Computed values

Calculations on NaTl-type LiCd with PBEsol (remark: without LO-TO splitting) yield an ω_max(Γ) of 334 cm⁻¹.
With HSE06, we obtain for AgCu3O2 (space group No. 166) a computed smallest valence-to-conduction band gap at the same k-point of 2.010 eV.
With MACE-MPA-0 (machine-learned potential), we obtain for orthorhombic ruthenium diboride a lowest zone-center optical phonon frequency (negative if imaginary) of 148.4 cm⁻¹.
With PBEsol+D3, we obtain for In4Se3S (space group No. 156) an atomic volume of 27.3 Å³ per atom.
Calculations on InBSb2 (space group No. 156) (+1.6% biaxial strain in the (11-20) plane) with PBEsol yield an atomic volume of 25.7 Å³ per atom.
Calculations on CsRbHfF6 (space group No. 156) (+3% uniaxial strain along [11-20]) with HSE06@PBE yield a computed band gap of 9.14 eV.
Calculations on PdAg3Au2Sn2 (space group Pm) (-0.5% biaxial strain in the (010) plane) with LDA yield a computed band gap of 0.00 eV.
Calculations on InGa3Se4 (space group No. 8) (+1.6% biaxial strain in the (100) plane, other dimensions held) with rev-vdW-DF2 yield a computed smallest valence-to-conduction band gap at the same k-point of 0.169 eV.
Calculations on Ti6AlN7 (space group No. 12) with PBE yield a density of 5.175 g/cm^3, a mean nearest-neighbour distance of 2.069 angstrom, a lattice constant a of 9.470 angstrom, a b of 4.213 angstrom, a lattice parameter c of 6.699 angstrom and a β (conventional cell) of 98.14 degrees.
With PBEsol, we obtain for YScGaN3 (space group No. 156) (+1% uniaxial strain along [11-20]) a lattice constant a of 3.228 angstrom, a lattice parameter c of 7.683 angstrom, a density of 5.839 g/cm^3, a mean nearest-neighbour distance of 2.211 angstrom, a min. Ga–1NN distance of 2.145 angstrom and a first-shell Ga bond distance (max.) of 2.251 angstrom.
With PBE, we obtain for ZnTe (space group P6422) a computed smallest valence-to-conduction band gap at the same k-point of 0.278 eV. In experiments on ZnTe (F-43m), the band gap is 2.26 eV (bulk).
Calculations on Al3BAs4 (space group P-43m) with HSE06@PBE yield a computed smallest valence-to-conduction band gap at the same k-point of 1.785 eV.